Calculations on a Zn atom (bonded to 4 O; 3.26 Å from the defect) at an O vacancy holding one H (charge -1; as H on metal; the missing O was bonded to 2 Ga and 1 Zn; nearest metals Ga at 1.6 Å, Zn at 1.7 Å, Ga at 2.1 Å, Ga at 3.1 Å and Zn at 3.5 Å) in a-InGaZnO4 (cooling rate 3 K/ps) with r2SCAN (remark: such values missed their lab check; a learned potential made the glass; it may ionize in a larger cell; metals trap two of the electrons, and in HSE06 such forms are almost never as stable as charge +1) yield a QCC C_Q for Zn-67 of -19.0 MHz and a η (EFG) of 0.66.